HSE06 run on AlB3P4 in R3m, #160, nitrogen atom occupying a phosphorus lattice site (N_P) (site 3 of 4), 1 in 16 finished: calculated widest gap near the Fermi level = 0.987 eV, calculated gap between filled and empty levels = 0.987 eV
HSE06 run on (100)-oriented Mg2Pd2In3 surface in C2/m, #12, 9.1 Å film finished: work function = 3.92 eV
TASK run on BaMnPtO6 in P312, #149, neutral interstitial oxygen (O_i), 27-atom cell finished: net spin moment of the cell = 5 μB, largest spin moment on one atom = 2.868 μB
optB86b-vdW run on (11-20)-oriented TaNi2P2 surface in P-3m1, #164, 14.6 Å film finished: density of states within about 0.2 eV of the Fermi level = 0.565 states/eV per atom